Computed values

formula & symmetry & system & theory & remark & result & expt. \\
\hline
Ga$_4$Al$_3$AsSb$_6$ & Cm & Si dopant on a Ga site (SiGa) (site 3 of 4), site fraction 1/12 & r2SCAN+SOC & doubtful: it includes the strain energy of another functional's geometry & energy of substitution 1.4 eV & - \\
MnCo$_4$Ni$_8$(100) & C2/m & d$_{slab}$ = 11.7 Å & HSE06 & - & magnetization M 1.4 μB per atom & - \\
Ti$_2$Mo$_5$ & R-3m & Pb dopant on a Mo site (PbMo) (site 2 of 3), site fraction 1/20 & vdW-DF-cx & - & near-Fermi-level density of states (DOS, window half-width ≈ 0.4 eV) 0.820 states/eV per atom & - \\
Hf2Pt2AlSb & Fdd2 & neutral Hf vacancy, 24-atom cell & PBEsol & doubtful & total magnetic moment per cell 0.494 μB; maximum site-projected spin moment 0.028 μB & - \\
Mo3VS3Se5 & P3m1 & Te substituting for Se (site 4 of 5), 1 in 15 & HSE06+D3(BJ) & - & near-Fermi-level density of states (DOS, window half-width ≈ 0.4 eV) 0.123 states/eV per atom; spin polarisation of the electronic states near the Fermi level 18.51 %; total magnetic moment per cell 3.178 μB; maximum site-projected spin moment 1.187 μB & - \\
Pt$_2$Al$_3$ & P-3m1 & Si dopant on a Pt site (SiPt), site fraction 1/18 & r2SCAN+rVV10 & doubtful & energy of substitution 3.5 eV & - \\
Zr4NiAg & P4/mcc & (101) surface, 6.2 Å film & BEEF-vdW & doubtful: it includes the strain energy of another functional's geometry & specific surface energy 1.6 J m⁻² & - \\
W$_5$Ag$_3$(100) & Immm & d$_{slab}$ = 5.0 Å & r²SCAN & doubtful: the cell's symmetry or starting geometry may have kept it from a lower structure & work function 4.1 eV & - \\
Cd2HgZn2S5 & Cm & - & r²SCAN & - & lattice constant a 13.28 Å; lattice constant b 3.995 Å; c lattice constant 9.888 Å & - \\
MgCd7Se4Te4 & P3m1 & far pair & LDA & doubtful: it includes the strain energy of another functional's geometry & pair association energy (negative favors association) -0.238 eV & - \\
TaRhAl$_2$(110) & P4/mmm & d$_{slab}$ = 16.5 Å & SOGGA & - & work function 4.5 eV & - \\
IrAl$_3$ & P6$_3$/mmc & Sb dopant on an Ir site (SbIr), 5.56% Sb-doped & PBEsol & - & near-Fermi-level density of states (DOS, window half-width ≈ 0.4 eV) 0.254 states/eV per atom & - \\
ZrTi$_2$SnS$_8$ & P3m1 & Se dopant on a S site (SeS) (site 2 of 8), site fraction 1/24 & LDA & doubtful: it includes the strain energy of another functional's geometry & energy of substitution 0.7 eV & - \\
Au$_3$SnBi$_3$(0001) & R-3 & d$_{slab}$ = 11.3 Å & PBEsol+D3(BJ) & - & work function 4.3 eV & - \\
scheelite-type HfGeO$_4$ & - & Br dopant on an O site (BrO), site fraction 1/16 & r²SCAN & - & energy of substitution 7.4 eV & - \\
AuCuAg2 & P4/mmm & - & OFR2 & doubtful: it includes the strain energy of another functional's geometry & mixing enthalpy with respect to Pm-3m AuCu$_3$ and Pm-3m AuAg$_3$ 59.27 meV per atom & - \\
Pd2AuCu2 & Cmcm & - & r²SCAN & - & mean nearest-neighbour (NN) distance of palladium for a coordination number of 12 2.730 Å & - \\
Mo3Ir & Pm-3n & Pd substituting for Ir, 1 in 8 & SG4 & - & near-Fermi-level density of states (DOS, window half-width ≈ 0.4 eV) 1.064 states/eV per atom & - \\
AgHg$_2$AlS$_4$ & Ama2 & - & r²SCAN & - & formation energy per atom -0.5 eV per atom & - \\
Ba2PtSi & Amm2 & Ge substituting for Si, 1 in 8 & r²SCAN & - & lattice constant a 4.537 Å; lattice constant b 5.119 Å; c lattice constant 10.84 Å; mean dopant–neighbour distance over the 2 closest atoms 2.534 Å; per-atom volume change ΔV/V$_0$ 0.262 % & - \\
Mg$_2$Ga & P6$_3$/mmc & - & MS2 & - & formation energy per atom -0.1 eV per atom & Mg2Ga (P-62c): formation enthalpy = -27.2 kJ/mol (derived from measured fusion and liquid mixing enthalpies, fusion and mixing calorimetry) \\
TiMnTe$_4$ & P-3m1 & - & PBEsol+DMFT & - & highest long-lived on-site d-electron moment in the paramagnetic (PM) phase 3.095 μB; highest instantaneous on-site magnetic moment of the d electrons 3.329 μB & - \\
SnCo$_3$Ge$_2$ & P6/mmm & - & optB86b-vdW & - & near-Fermi-level density of states (DOS, window half-width ≈ 0.4 eV) 0.556 states/eV per atom & - \\
Sc$_3$RuCoAl$_4$ & P-6 & - & r²SCAN & - & mass density 4.414 g/cm³; mean distance to the closest neighbouring atom 2.597 Å; lattice constant a 7.398 Å; c lattice constant 3.197 Å; mean nearest-neighbour (NN) distance of aluminum for a coordination number of 4 2.676 Å & - \\
Nb$_2$RuAl$_3$(10-10) & P6$_3$/mmc & d$_{slab}$ = 8.9 Å & PBEsol & - & specific surface energy 1.9 J m⁻² & - \\
Mn$_4$IrCoSi$_2$ & P-4m2 & Rh dopant on an Ir site (RhIr), site fraction 1/4 & r²SCAN & doubtful & near-Fermi-level density of states (DOS, window half-width ≈ 0.4 eV) 0.526 states/eV per atom; spin polarisation of the electronic states near the Fermi level 34.05 %; total magnetic moment per cell 19.4 μB; maximum site-projected spin moment 3.325 μB & - \\
Ti$_2$Co$_2$NiSi$_4$ & P-3m1 & Cu dopant on a Co site (CuCo), 25% Cu-doped & r2SCAN+rVV10 & doubtful: the average over energy may be far from the value at the Fermi level itself, and can even change the other way & near-Fermi-level density of states (DOS, window half-width ≈ 0.4 eV) 0.384 states/eV per atom & - \\
Nb$_2$NiAs(010) & P2$_1$/m & d$_{slab}$ = 3.6 Å & r²SCAN & - & work function 4.1 eV & - \\
Sc2TiZn3 & P4/mmm & (101) surface, 12.3 Å film & LDA & - & work function 3.8 eV & - \\
PdIn$_2$ & I4/mcm & - & PBEsol & - & near-Fermi-level density of states (DOS, window half-width ≈ 0.4 eV) 0.419 states/eV per atom & - \\
ordered Ga$_{0.5}$Al$_{0.5}$N(100) & Pna2$_1$ & d$_{slab}$ = 8.2 Å & HSE06 & - & electron affinity (EA) 3.0 eV & - \\
BaO$_2$F & R3m & neutral F-site vacancy (VF), 32 atoms/cell & r²SCAN & - & average nearest-neighbor outward relaxation at the defect site -0.355 Å; largest displacement magnitude among host-lattice atoms 0.958 Å & - \\